Simulation summary

[harmonic transition-state theory on optB88-vdW//rev-vdW-DF2] elementary step PFO* + * → PF* + O* on Rh(100) (remark: the same calculation in rev-vdW-DF2 missed its lab check on barriers): log10 of the forward rate constant in s⁻¹ (200 °C) = 0.3, log10 of the forward rate constant in s⁻¹ (300 °C) = 2.5, log10 of the forward rate constant in s⁻¹ (400 °C) = 4.0, log10 of the backward rate constant in s⁻¹ (300 °C, per site at unit coverages) = -0.7
[harmonic transition-state theory on r2SCAN+rVV10//rev-vdW-DF2] reaction Co(acac)2* → Co(acac)* + acac* on Si-terminated CoSi2(111) precovered with 6.1 Co per nm², 1.49 nm² cell, acac: acetylacetonate (remark: the same calculation in rev-vdW-DF2 missed its lab check on clean surfaces' barriers; may include the slab's own magnetism; the barrier may be too high, as the path starts above the reactants' lowest state; may be too fast, as any rise to the separated fragments isn't counted; may be bound too weakly, as this method favours another spin): log10 of the forward rate constant in s⁻¹ (200 °C) = 8.6, log10 of the forward rate constant in s⁻¹ (300 °C) = 9.6, log10 of the forward rate constant in s⁻¹ (400 °C) = 10.3
[harmonic transition-state theory on RPBE//rev-vdW-DF2] reaction Zr(MeCp)* → Zr* + (MeCp)* on Al-terminated D023-ZrAl3(110): log10 of the forward rate constant in s⁻¹ (200 °C) = -13.2, log10 of the forward rate constant in s⁻¹ (300 °C) = -8.8, log10 of the forward rate constant in s⁻¹ (400 °C) = -5.7, log10 of the backward rate constant in s⁻¹ (300 °C, per site at unit coverages) = 8.2
[harmonic transition-state theory on RPBE//rev-vdW-DF2] surface reaction HfNF3_ads → HfF3_ads + N_ads on HfN(100) terminated by both Hf and N atoms (remark: the saddle has no imaginary mode on a rigid slab): log10 of the forward rate constant in s⁻¹ (200 °C) = -18.0, log10 of the forward rate constant in s⁻¹ (300 °C) = -12.5, log10 of the forward rate constant in s⁻¹ (400 °C) = -8.6, log10 of the backward rate constant in s⁻¹ (300 °C, per site at unit coverages) = 7.7
[harmonic transition-state theory on rev-vdW-DF2] CH2NH(a) → CH2N(a) + H(a) on the Al-terminated (100) face of NiAl (remark: this method missed its lab check on barriers): log10 of the forward rate constant in s⁻¹ (200 °C) = -3.9, log10 of the forward rate constant in s⁻¹ (300 °C) = -0.8, log10 of the forward rate constant in s⁻¹ (400 °C) = 1.3, log10 of the backward rate constant in s⁻¹ (300 °C, per site at unit coverages) = 0.7, log10 of the reaction probability per collision from the gas (300 °C) = 0.0
[harmonic transition-state theory on r2SCAN+rVV10//rev-vdW-DF2] reaction Ir(C2H4)2(Cp)* → Ir(cyclo[CCHCHCHCH])(C2H4)2* + H* on Ir(100) (remark: the same calculation in rev-vdW-DF2 missed its lab check on barriers): log10 of the forward rate constant in s⁻¹ (200 °C) = 8.5, log10 of the forward rate constant in s⁻¹ (300 °C) = 9.2, log10 of the forward rate constant in s⁻¹ (400 °C) = 9.7, log10 of the reaction probability per collision from the gas (300 °C) = 0.0
[harmonic transition-state theory on rev-vdW-DF2] the reaction SiCl4* → SiCl3* + Cl* on Si-terminated tetragonal MoSi2(112) precovered with 4.0 N(CH3)2 per nm², 1.24 nm² cell (remark: this method missed its lab check on clean surfaces' barriers; the barrier may be too low, as DFT didn't follow the whole path; may be too fast, as any rise to the separated fragments isn't counted): log10 of the forward rate constant in s⁻¹ (200 °C) = 4.1, log10 of the forward rate constant in s⁻¹ (300 °C) = 5.7, log10 of the forward rate constant in s⁻¹ (400 °C) = 6.9, log10 of the reaction probability per collision from the gas (300 °C, if the layer doesn't block it) = -7.2
[harmonic transition-state theory on RPBE//rev-vdW-DF2] elementary step Ti(CH3)Cl3* → TiCl3* + CH3* on the Si-terminated C54-TiSi2(111) slab bearing 10.3 Cl per nm², surface cell area 1.36 nm² (remark: the surface itself rearranges; the layer rearranges into a lower form than its reference; it may split as it lands; the layer has a lower arrangement that the search missed; counts from the reactant's rearranged layer; may include a further rebuilding of the surface; may be too fast, as any rise to the separated fragments isn't counted; the reactant is unbound in this method, so this means little): log10 of the forward rate constant in s⁻¹ (200 °C) = -2.1, log10 of the forward rate constant in s⁻¹ (300 °C) = 0.3, log10 of the forward rate constant in s⁻¹ (400 °C) = 2.0
[harmonic transition-state theory on optB88-vdW//rev-vdW-DF2] reaction Ru(chd)(CO)3* → Ru(CO)3* + chd* on Al-terminated RuAl(100) precovered with 6.2 CH3 per nm², 1.61 nm² cell, chd: 1,3-cyclohexadiene (remark: the same calculation in rev-vdW-DF2 missed its lab check on clean surfaces' barriers; DFT didn't follow the whole path; may be too fast, as any rise to the separated fragments isn't counted): log10 of the forward rate constant in s⁻¹ (200 °C) = 3.2, log10 of the forward rate constant in s⁻¹ (300 °C) = 4.8, log10 of the forward rate constant in s⁻¹ (400 °C) = 6.0, log10 of the reaction probability per collision from the gas (300 °C, if the layer doesn't block it) = -6.4
[harmonic transition-state theory on r2SCAN+rVV10//rev-vdW-DF2] splitting of surface-bound CH2C into surface-bound CHC and one hydrogen adatom on the nickel/silicon-terminated (010) face of NiSi (b the shortest axis, c the longest) (remark: the same calculation in rev-vdW-DF2 missed its lab check on barriers): log10 of the forward rate constant in s⁻¹ (200 °C) = -0.8, log10 of the forward rate constant in s⁻¹ (300 °C) = 1.7, log10 of the forward rate constant in s⁻¹ (400 °C) = 3.4, log10 of the backward rate constant in s⁻¹ (300 °C, per site at unit coverages) = 6.2
[harmonic transition-state theory on rev-vdW-DF2] reaction Al(N(CH3)2)Cl2* → Al(N(CH3)2)Cl* + Cl* on Al/Cu-terminated θ-CuAl2(101) (remark: this method missed its lab check on barriers): log10 of the forward rate constant in s⁻¹ (200 °C) = 8.1, log10 of the forward rate constant in s⁻¹ (300 °C) = 8.9, log10 of the forward rate constant in s⁻¹ (400 °C) = 9.4, log10 of the backward rate constant in s⁻¹ (300 °C, per site at unit coverages) = 10.2, log10 of the reaction probability per collision from the gas (300 °C) = 0.0
[harmonic transition-state theory on rev-vdW-DF2] the reaction SiH2I2* → SiH2I* + I* on Co/Si-terminated CoSi(100) precovered with 8.5 Cl per nm², 1.17 nm² cell (remark: this method missed its lab check on clean surfaces' barriers; the surface itself rearranges; it may split as it lands; the saddle has no imaginary mode on a rigid slab; the layer rearranges into a higher form than its reference, and a lower one may exist; the barrier may be too low, as DFT didn't follow the whole path): log10 of the forward rate constant in s⁻¹ (200 °C) = -13.5, log10 of the forward rate constant in s⁻¹ (300 °C) = -9.2, log10 of the forward rate constant in s⁻¹ (400 °C) = -6.2
[harmonic transition-state theory on RPBE//rev-vdW-DF2] the reaction (CH3)3CNH2* → CH3C(CH2)(CH3)NH2* + H* on Ru(0001) precovered with 4.9 C2H5 per nm², 1.02 nm² cell (remark: the layer rearranges into a higher form than its reference, and a lower one may exist; the layer has a lower arrangement that the search missed; the search may have missed a lower arrangement of the layer; may be too fast, as any rise to the separated fragments isn't counted; the reactant is unbound in this method, so this means little): log10 of the forward rate constant in s⁻¹ (200 °C) = 2.6, log10 of the forward rate constant in s⁻¹ (300 °C) = 4.3, log10 of the forward rate constant in s⁻¹ (400 °C) = 5.5
[harmonic transition-state theory on RPBE//rev-vdW-DF2] elementary step CH3C(CH)O* + * → CH3C(C)O* + H* on Pt(111): log10 of the forward rate constant in s⁻¹ (200 °C) = 8.3, log10 of the forward rate constant in s⁻¹ (300 °C) = 9.3, log10 of the forward rate constant in s⁻¹ (400 °C) = 10.1, log10 of the backward rate constant in s⁻¹ (300 °C, per site at unit coverages) = 4.7
[harmonic transition-state theory on r2SCAN+rVV10//rev-vdW-DF2] the reaction CH3CH2OH* → CH3CH2O* + H* on Mo(110) precovered with 2.3 acac per nm², 1.75 nm² cell, acac: acetylacetonate (remark: the same calculation in rev-vdW-DF2 missed its lab check on clean surfaces' barriers; the layer has a lower arrangement that the search missed; the barrier may be too high, as the path starts above the reactants' lowest state): log10 of the forward rate constant in s⁻¹ (200 °C) = 7.9, log10 of the forward rate constant in s⁻¹ (300 °C) = 8.8, log10 of the forward rate constant in s⁻¹ (400 °C) = 9.5, log10 of the backward rate constant in s⁻¹ (300 °C, per site at unit coverages) = -5.9
[harmonic transition-state theory on r2SCAN+rVV10//rev-vdW-DF2] reaction NbBr5* → NbBr4* + Br* on Si-terminated NbSi2(10-12) precovered with 6.5 Br per nm², surface cell area 1.53 nm² (remark: the same calculation in rev-vdW-DF2 missed its lab check on clean surfaces' barriers; the surface itself rearranges; the barrier may be far too high, as the top wasn't joined to the reactant; no saddle, as the path falls straight to the products; may be too fast, as any rise to the separated fragments isn't counted): log10 of the forward rate constant in s⁻¹ (200 °C) = 7.8, log10 of the forward rate constant in s⁻¹ (300 °C) = 8.7, log10 of the forward rate constant in s⁻¹ (400 °C) = 9.3
[harmonic transition-state theory on rev-vdW-DF2] Mo((CH3)3CN)2(NH3)* → Mo((CH3)3CN)2(NH2)* + H* on Mo/N-terminated β-Mo2N(001) (remark: this method missed its lab check on barriers; the program warned about an electronic state): log10 of the forward rate constant in s⁻¹ (200 °C) = 3.9, log10 of the forward rate constant in s⁻¹ (300 °C) = 5.3, log10 of the forward rate constant in s⁻¹ (400 °C) = 6.3, log10 of the backward rate constant in s⁻¹ (300 °C, per site at unit coverages) = -2.0
[harmonic transition-state theory on RPBE//rev-vdW-DF2] reaction Ni(iPr-dad)2* → Ni(CH3CH(CH3)NCHCHNC(CH3)CH3)(iPr-dad)* + H* on Al-terminated Ni2Al3(10-11), iPr-dad: 1,4-diisopropyl-1,4-diazabutadiene (remark: a reactant or product has no intact minimum): log10 of the forward rate constant in s⁻¹ (200 °C) = 2.0, log10 of the forward rate constant in s⁻¹ (300 °C) = 3.7, log10 of the forward rate constant in s⁻¹ (400 °C) = 4.9, log10 of the reaction probability per collision from the gas (300 °C) = -15.2
[harmonic transition-state theory on r2SCAN+rVV10//rev-vdW-DF2] SiF3CH3* → CH3* + SiF3* on HfSi(210) (Si-term., b < c < a) (remark: the same calculation in rev-vdW-DF2 missed its lab check on barriers): log10 of the forward rate constant in s⁻¹ (200 °C) = 1.0, log10 of the forward rate constant in s⁻¹ (300 °C) = 2.8, log10 of the forward rate constant in s⁻¹ (400 °C) = 4.1, log10 of the backward rate constant in s⁻¹ (300 °C, per site at unit coverages) = 5.9, log10 of the reaction probability per collision from the gas (300 °C) = -7.6
[harmonic transition-state theory on optB88-vdW//rev-vdW-DF2] CH2CHC* → CHCHC* + H* on η2-CuAl(001) (Al/Cu-terminated, axis convention b < c < a) (remark: the same calculation in rev-vdW-DF2 missed its lab check on barriers): log10 of the forward rate constant in s⁻¹ (200 °C) = -1.4, log10 of the forward rate constant in s⁻¹ (300 °C) = 1.1, log10 of the forward rate constant in s⁻¹ (400 °C) = 2.9, log10 of the backward rate constant in s⁻¹ (300 °C, per site at unit coverages) = 4.4
[harmonic transition-state theory on RPBE//rev-vdW-DF2] SiIN(CH3)2(a) → SiN(CH3)2(a) + I(a) on the Si-terminated (110) face of Mo5Si3: log10 of the forward rate constant in s⁻¹ (200 °C) = 11.7, log10 of the forward rate constant in s⁻¹ (300 °C) = 11.9, log10 of the forward rate constant in s⁻¹ (400 °C) = 12.1, log10 of the backward rate constant in s⁻¹ (300 °C, per site at unit coverages) = 4.2